First-principles data

all-electron r²SCAN ΔSCF on r²SCAN+rVV10 geometries gives a C atom (bonded to H and 2 N; C-N 1.32 to 1.34 Å) of gaseous 1,2,4-triazole (isolated molecule) a C 1s binding energy shift relative to C bonded to 4 H in gas-phase CH₄ of 1.90 eV.
HSE06 ΔSCF on r²SCAN+rVV10 geometries predicts that a C atom (bonded to 3 H and N; one of 4 alike) of intact adsorbed W(NtBu)2(NMe2)2 on pristine (0001) facet of β-phase Si₃N₄ (surface coverage 0.67 nm⁻²) (remark: not checked against measurements; the surface is metastable, as it has a lower form; partly dissociated, with a bond stretched by over 18%) has a core-level C 1s binding-energy shift relative to C bonded to 3 H and N in gaseous W(NtBu)2(NMe2)2 of 0.17 eV.
r²SCAN ΔSCF on r²SCAN+rVV10 geometries gives a C atom (bonded to 3 H and Si; one of 3 alike) of intact adsorbed SiMe3(OH) on bare (100)-oriented silicon surface with asymmetric dimers in a primitive (2×2) pattern (surface coverage 0.85 nm⁻²) (remark: not checked against measurements; at best metastable, as a reacted form is lower) a core-level C 1s binding-energy shift (relative to C bonded to 3 H and Si in gaseous SiMe3(OH)) of -0.08 eV.
r²SCAN ΔSCF on r²SCAN+rVV10 geometries gives a C atom (in C3H9Si; bonded to 3 H and Si; one of 3 alike) of reacted SiMe3Cl (split into C3H9Si (on O) and Cl (on Pt)) on p(2×2)-O/Pt(111) (0.25 ML, fcc hollow) (surface coverage 0.94 nm⁻²) (remark: not checked against measurements; other products may be lower) a C 1s CLS (reference: C bonded to 3 H and Si in gaseous SiMe3Cl, adsorbate-free surface WF added) of -1.11 eV, an initial-state part of the C 1s shift (relative to C bonded to 3 H and Si in gaseous SiMe3Cl, after adding the adsorbate-free surface's work function) of 0.53 eV and a final-state (screening) part of the C 1s shift (relative to C bonded to 3 H and Si in gaseous SiMe3Cl, after adding the adsorbate-free surface's work function) of -1.64 eV.
PBEsol ΔSCF on r²SCAN+rVV10 geometries gives a C atom (in C8H24N4Ta; bonded to 3 H and N; one of 8 alike) of the adsorbed product of the step O-H* + Ta(NMe2)5 → O-Ta(NMe2)4* + HNMe2 on (-111)-oriented monoclinic HfO₂ after surface hydroxylation (2.3 × 10¹⁴ terminal and 2.3 × 10¹⁴ bridging OH groups/cm²) (surface coverage 0.76 nm⁻²) (remark: not checked against measurements; the product may have lower forms) a C 1s BE shift, ref. C bonded to 3 H and N in gaseous Ta(NMe2)5 of 0.02 eV.
HSE06 ΔSCF on r²SCAN+rVV10 geometries gives a C atom (in C9H21O3Ti; bonded to 3 H and C; one of 6 alike) of the adsorbed product of the step O-H* + Ti(OiPr)4 → O-Ti(OiPr)3* + iPrOH on hydroxylated wz-ZnO(0001) (5.6 μ-OH nm⁻²) (surface coverage 0.92 nm⁻²) (remark: not checked against measurements; the slab has an unscreened polarization field; the product may have lower forms) a core-level C 1s binding-energy shift (relative to C bonded to 3 H and C in gaseous Ti(OiPr)4) of -2.36 eV.
HSE06 ΔSCF on r²SCAN+rVV10 geometries gives a C atom (in C3H9O4Si; bonded to 3 H and Si) of the adsorbed product of the step O-SiMe2(OMe)* + O3 → O-SiMe(OMe)(OOOMe)* (earlier: SiMe2(OMe)2 binds at O-H and loses OMe as MeOH) on α-cristobalite SiO₂(101) surface with 4.9 single silanol groups per nm² (surface coverage 0.61 nm⁻²) (remark: not checked against measurements; the product may have lower forms) a core-level C 1s binding-energy shift (relative to C bonded to 3 H and Si in gaseous SiMe2(OMe)2) of 0.41 eV.
RPBE ΔSCF on r²SCAN+rVV10 geometries predicts that a C atom (in CH3O; bonded to 3 H and O) of reacted Si(nPr)(OMe)3 (split into C5H13O2Si (on W) and CH3O (on W)) on bare W(110) (coverage 0.67 per nm²) (remark: not checked against measurements; other products may be lower) has a core-level C 1s binding-energy shift (relative to C bonded to 3 H and O in gaseous Si(nPr)(OMe)3, a mean over 3 such atoms, after adding the adsorbate-free surface's work function) of -1.40 eV.